S-segregated Mo(001)/TiN(001) coincidence interface (most stable interstitial site, one solute atom per 0.79 nm², matched at 8:9 surface cells, rotated by 45°, TiN strained by -0.7% and -0.7%) was studied in r²SCAN (remark: not checked against measurements; an idealized interface, with no sites tried inside the TiN), where its ΔE$_{seg}$ (bulk Mo substitutional reference, negative = exothermic segregation) equals -2.17 eV. An O atom (bonded to 2 In and 2 Zn; 2.91 Å from the defect) at interstitial H (charge +1; as a hydroxyl; nearest metals Zn at 2.3 Å, Zn at 2.6 Å, In at 2.6 Å, In at 2.6 Å and Ga at 2.8 Å) in a-In–Ga–Zn–O with cation ratio In:Ga:Zn = 5:1:3 was studied in r²SCAN (remark: such values missed their lab check; a learned potential made the glass), where its nuclear quadrupole coupling constant C_Q of ¹⁷O equals 3.70 MHz and its EFG asymmetry parameter η equals 0.88. Within B2GP-PLYP-D3(BJ)//ωB97X-D3(BJ), the gas-phase dissociative electron attachment e⁻ + Sb(SiMe3)3 → Sb(SiMe3)2⁻ + SiMe3 (remark: not checked against measurements) is found to have a reaction threshold energy from thermochemistry at 0 K of 1.08 eV. polar o-HfO$_{2}$ with 3.12% of the cations replaced by Co and 1.56% of the O sites left vacant as compensation (stress-free, one quasi-random Hf31CoO63 cell) was studied in HSE (remark: not checked against measurements), where its B$_{VRH}$ equals 210 GPa and its Hill-averaged shear modulus equals 111 GPa. The reaction Mo(C6H6)2 → C12H11Mo* + H* (by C-H scission) at a full inhibitor layer of (dimethylamino)trimethylsilane (bound by SiMe3(NMe2) → SiC5H14N* + ½ H2; 2.0 per nm²), less one molecule per cell, on clean (110) surface of tungsten (1.48 nm² cell) was studied in r2SCAN+rVV10 (remark: not checked against measurements; a structure isn't fully relaxed), where its transition-state level, with the zero of energy at the separated reactants equals -3.44 eV, its TS energy on the inhibited surface relative to that on the uninhibited surface, each at its best site equals 0.41 eV and its reaction energy before product desorption, relative to the separated reactants equals -4.02 eV. the reaction acac* → CH3C(CH)O* + CH3CO* on Ir(111) (acac: acetylacetonate) was studied in harmonic transition-state theory on r2SCAN+rVV10//rev-vdW-DF2 (remark: the same calculation in rev-vdW-DF2 missed its lab check on barriers), where its base-10 logarithm of the forward reaction rate constant in s⁻¹ at 200 °C equals 9.0, its base-10 logarithm of the forward reaction rate constant in s⁻¹ at 300 °C equals 9.7, its base-10 logarithm of the forward reaction rate constant in s⁻¹ at 400 °C equals 10.2 and its log10 k$_{b}$ (s⁻¹ per site, unit coverages) at 300 °C equals 1.2. Within GGA-PBEsol, Sn on Mg's site in MgO [Fm-3m] (charge +2) is found to have a d(Sn–O) for the 6 closest O atoms of 2.07 Å and a Sn–O stretching force constant for the 6 nearest O neighbors of 7.9 eV/Å². Within DFT-LDA, tetragonal (P42/nmc) Hf0.5Zr0.5O2 with Er on 6.25% of the cation sites and compensating vacancies on 1.56% of the O sites (clamped to the polar phase's (111) plane at +2% biaxial strain, in its own lowest orientation, one quasi-random Hf15Zr15Er2O63 cell) (remark: not checked against measurements; the tetragonal cell is distorted, and is tetragonal only on average) is found to have a pseudocubic lattice parameter, shortest axis of 5.062 Å, a length of the middle pseudocubic axis of 5.079 Å and a max(a$_{pc}$, b$_{pc}$, c$_{pc}$) of 5.158 Å. the reaction NH$_{3}$* + Cl* → NH$_{2}$* + HCl* on Rh(111) precovered with 6.0 Cl per nm² (1.01 nm² cell) was studied in harmonic transition-state theory on RPBE//rev-vdW-DF2, where its log10(k$_{f}$/s⁻¹) at 200 °C, per site at unit coverages equals -8.4, its log10(k$_{f}$/s⁻¹) at 300 °C, per site at unit coverages equals -4.8, its log10(k$_{f}$/s⁻¹) at 400 °C, per site at unit coverages equals -2.2 and its log10 k$_{b}$ (s⁻¹ per site, unit coverages) at 300 °C equals 6.7. MoF adsorbed on Mo(110) precovered with 8.9 C per nm² (1.12 nm² cell) was studied in RPBE//rev-vdW-DF2 (remark: the same calculation in rev-vdW-DF2 missed its lab check on clean surfaces; the surface itself rearranges; the layer rearranges into a higher form than its reference, and a lower one may exist; the layer has a lower arrangement that the search missed; may include a further rebuilding of the surface), where its formation energy w.r.t. Mo(s) + HF(g) + H$_{2}$(g) equals -1.51 eV and its change in adsorption energy relative to the clean surface (positive = weaker binding) equals -1.16 eV. Pt(PF3)4 adsorbed on α-cristobalite SiO2(101) with 4.9 single silanols per nm² (coverage 0.61 per nm², intact) was studied in r2SCAN+rVV10, where its min. d(H···F), H-bond with surface O-H as the donor equals 2.17 Å and its largest P-F bond length change upon adsorption equals 0.017 Å. gaseous MoCp(allyl)(CO)2 (name: (allyl)dicarbonyl(cyclopentadienyl)molybdenum) was studied in ωB97X-D3(BJ), where its zero-point energy equals 4.770 eV. TiO$_{2}$ with a rutile-type crystal structure ((110) film strained 50% of the way to the lattice of IrO2, space group Cmm2, the ideal rutile cell's axes a ≤ b, single domain at 0 K and fixed strain) was studied in DFT-LDA (remark: the same calculation in r2SCAN+rVV10 missed its lab check; the cell is polar, so this may be a frozen ferroelectric's response; undoped rutile TiO2 comes out much too soft), where its lowest principal static k-value equals 157, its principal static dielectric constant ε$_{2}$ (ε$_{1}$ ≤ ε$_{2}$ ≤ ε$_{3}$) equals 173 and its largest principal component of the total (electronic + ionic) static dielectric tensor equals 199. ClF3 adsorbed on bare bixbyite In2O3(111) (coverage 0.56 per nm², intact) was studied in ωB97M-V//r2SCAN+rVV10 (remark: not checked against measurements; partly dissociated, with a bond stretched by over 18%; at best metastable, as a reacted form is lower in r2SCAN+rVV10), where its E$_{ads}$ (negative for stable adsorption) equals -1.34 eV. Within B2GP-PLYP-D3(BJ)//ωB97X-D3(BJ), gaseous Ta(NtBu)H (name: (tert-butylimido)hydridotantalum) (remark: not checked against measurements; a ground state's spin is unsure; lacks the spin-orbit correction; spin-contaminated) is found to have an EA_vert of 0.68 eV and an electron affinity (adiabatic) of 0.79 eV. Within rev-vdW-DF2//r2SCAN+rVV10, the etch step (*Si)3Si• + HF(g) → (*Si)3SiF + H(g) (the dangling bond taking F from HF) on Si(111) with a full layer of F, one on each top Si atom (1.15 nm² cell) (remark: not checked against measurements) is found to have an E$_{rxn}$, isolated reactants to isolated products of 0.38 eV.